TaTc in Pm-3m, (210) surface
functional: DFT-r2SCAN
surface energy: 3.50 J/m2

Ca3Ta2O8 in I41/a
functional: DFT-r2SCAN
free path beyond which half of the heat is carried at 300 K by the Boltzmann equation in r2SCAN: 18.5 nm
mean lattice thermal conductivity with one isotope of each element at 300 K by the Boltzmann equation in r2SCAN: 2.00 W/(m K)
share of the heat-carrying phonons' scattering that is by four-phonon collisions at 300 K by the Boltzmann equation in r2SCAN: 6.4 %

Ca3Au in Pnma
functional: r2SCAN+rVV10
energy of formation: -0.47 eV/atom

La3Ge2Cl (011) in Immm
functional: DFT-r2SCAN
surface energy: 0.74 J/m2

Cs3FeO3 in P21/c
functional: DFT-r2SCAN
volume: 23.8 Å³/atom

Mg3HgTe4 in P-43m
functional: r2SCAN+rVV10
energy of formation: -0.80 eV/atom

Ca2Al3O6F (1-10) in P-1
functional: r2SCAN+rVV10
surface energy: 1.01 J/m2

full-Heusler Co2FeAl
functional: r2SCAN, with independent particles
film's extinction coefficient k at 365 nm: 3.10
film's refractive index n at 365 nm: 1.93

BaSrCe2O6 in P21/m
functional: DFT-HSE06
calculated band gap: 4.17 eV

rock-salt NbC in Fm-3m
functional: r2SCAN+rVV10
density: 7.78 g/cm³
energy above competing phases: -5 meV/atom
cohesive energy: 7.91 eV/atom
states at Fermi level: 0.35 per eV per atom
measured: density 7.82 g/cm³ (face-centred cubic), cohesive energy 384 kcal/mol

ScZrOs2 in Fm-3m
functional: the Boltzmann equation for a metal (on r2SCAN's electron-phonon coupling, with PBEsol's spin-orbit correction)
mean free path of electrons at 300 K in r2SCAN, with any correction for spin-orbit coupling: 16.1 nm
phonon-limited resistivity at 300 K: 8.17 μΩ cm
resistivity at 300 K of a square wire 8 nm wide in r2SCAN, with any correction for spin-orbit coupling: 20.5 μΩ cm
Drude lifetime of the electrons at 300 K in r2SCAN, with any correction for spin-orbit coupling: 18.1 fs
ratio of the highest to the lowest resistivity by direction in r2SCAN, with any correction for spin-orbit coupling: 1.00
phonon-limited resistivity at 300 K along the best direction in r2SCAN, with any correction for spin-orbit coupling: 8.17 μΩ cm

Mg2CdO3 in P-3m1
functional: a photodiode's simulation (drift-diffusion, with HSE06's gap and AMSET on r2SCAN's bands)
remark: for evenly absorbed light, since the calculation absorbs none
photodiode bandwidth: 10.15 GHz
saturation current density: 4461.7 A/cm²

Fe2O2(TeO3) in P21/c
functional: r2SCAN+U
shear modulus: 58 GPa
Young's modulus: 146 GPa

La2Ni3ZnSi4 in P-4m2
functional: DFT-r2SCAN
shear modulus: 71 GPa
Young's modulus: 177 GPa

MgCd2ZnSe4 in I-42m, temperature: 600, bands: hse06, carriers: electrons, doping: 19
functional: strained cells' levels (r2SCAN, without spin-orbit coupling)
electrons' deformation potential: 4.2 eV

Sr2CaO3 in Fddd
functional: DFT-r2SCAN
density: 4.55 g/cm³
energy above competing phases: 26 meV/atom
cohesive energy: 5.40 eV/atom

cerussite (PbCO3), (201) face
functional: r2SCAN+rVV10
surface energy: 0.45 J/m2

KHf4Se8 in R-3m
functional: r2SCAN, from the Fermi surface
mean plasma frequency: 2.19 eV

SrSnI4 in C2/m
functional: DFT-HSE06
calculated least direct gap: 3.15 eV
density: 4.05 g/cm³
energy above competing phases: 0 meV/atom

La2ZrO5 (013) in Pnma
functional: DFT-r2SCAN
surface energy: 0.96 J/m2

Li2MgGeO4 in Pmn21
functional: r2SCANh
energy of formation: -2.37 eV/atom

Cd3Te2S in P3m1
functional: r2SCAN+rVV10
volume: 31.2 Å³/atom

BeB2C2 (010) in Pmmn
functional: DFT-r2SCAN
ionization energy: 3.70 eV

AgSe2 in Pnnm, temperature: 300
functional: PET-MAD, anharmonic (SCPH), on a structure that the potential relaxed and DFT didn't
lowest static frequency in the superlattice at 300 K by SCPH in a learned potential: 26 cm⁻¹
static frequency of the softest mode that doubles the cell at 300 K by SCPH in a learned potential: 27 cm⁻¹
anharmonicity σ, with zero-point motion, at 300 K by SCPH in a learned potential: 0.29
vibrational free energy at 300 K by SCPH in a learned potential: -52.9 meV per atom
temperature from which it is stable by SCPH in a learned potential: 0.0 K
anharmonicity σ, without zero-point motion, at 300 K by SCPH in a learned potential: 0.28

Cs2Ti5O11 in C2/m
functional: r2SCANh
volume: 15.6 Å³/atom

Ag8Se in I4/mmm
functional: r2SCAN+rVV10
bulk modulus: 104 GPa

Cr8O21 in P-1
functional: DFT-r2SCAN
net moment: 0.00 μB/atom

anorpiment (As2S3)
functional: perturbation theory (r2SCAN)
electronic permittivity, as AMSET was given it: 6.3

CuBe2GaTe4 in I-4, temperature: 300
functional: r2SCAN+rVV10
lattice thermal conductivity in its best direction at 300 K by the Boltzmann equation in r2SCAN: 19.42 W/(m K)
mean lattice thermal conductivity with one isotope of each element at 300 K by the Boltzmann equation in r2SCAN: 19.84 W/(m K)
share of the heat-carrying phonons' scattering that is by four-phonon collisions at 300 K by the Boltzmann equation in r2SCAN: 9.1 %
free path beyond which half of the heat is carried at 300 K by the Boltzmann equation in r2SCAN: 230.4 nm
lattice thermal conductivity along a at 300 K by the Boltzmann equation in r2SCAN: 19.42 W/(m K)
lattice thermal conductivity along b at 300 K by the Boltzmann equation in r2SCAN: 19.42 W/(m K)

MnGa2 in P-1
functional: DFT-r2SCAN
largest atomic moment: 3.47 μB
magnetisation: 0.00 T
size of the spin polarisation at Fermi level: 0.00 %
lead of parallel spins over the best other order: -178 meV per magnetic atom

YCuOSe in P4/nmm
functional: DD-r2SCANH with spin-orbit coupling
excess of the least direct gap over the band gap by DD-r2SCANH: 0.00 eV

ScNbB3 in Cmcm
functional: DFT-r2SCAN
net moment: 0.00 μB/atom